Compound; Space group; Case; lab value; Functional; Remark; Result
GeSiC₂; P4̄m2; [001] axis strained uniaxially by +0.5%; -; vdW-DF-cx; -; "mh* (harmonic average over directions) 0.406 m_0; strain energy Es 0.239 meV per atom; uniaxial stress (tension positive) 1.386 GPa"
RbN₃ (rubidium azide); P4/mmm; at 12 GPa; -; GGA-PBEsol; doubtful; mh* (harmonic average over directions) 1.419 m_0
wurtzite ZnO; P63mc; -2.25% biaxial strain in the (0001) plane, other dimensions held; unstrained ZnO (P63mc): hole mass = 0.59 m_e (overall value); GLLB-SC; -; mh* (harmonic average over directions) 0.712 m_0
LiBePS4; I-4; -; -; rVV10; -; mh* (harmonic average over directions) 1.145 m_0
zinc-blende CdTe; F-43m; -2% uniaxial strain along [111]; unstrained CdTe (F-43m): hole mass = 0.72 m_e; revTPSS; -; "mh* (harmonic average over directions) 0.190 m_0; strain energy Es 2.079 meV per atom; uniaxial stress (tension positive) -0.923 GPa"
calcite (calcium carbonate); -; at 20 GPa; -; r²SCAN; -; mh* (harmonic average over directions) 2.346 m_0
CaZn₂As₂; P3̄m1; at 4 GPa; -; WC; -; mh* (harmonic average over directions) 0.150 m_0
wurtzite zinc telluride; P6₃mc; at 1.5 GPa; ZnTe (zincblende, F-43m) at ambient pressure: hole mass = 0.6 m_e; GGA-PBEsol; -; mh* (harmonic average over directions) 0.234 m_0